Q: What does ωB97M-V/SMD//B3LYP-D4 give for the second intermediate in the aqueous cleavage of the Si-H bond of SiF3-H by F⁻ with NH4⁺ (3 further explicit waters, etchant at 1 mol/L, its parts already together, associative path; at this point: adduct)?
A: The Si-H Wiberg bond order (bond to the leaving group) is 0.78, the intrinsic atomic orbital partial charge on the central silicon atom is 1.75 e, the IAO partial charge of the leaving hydrogen atom is -0.31 e and the WBI of the newly formed Si–O bond is 0.35.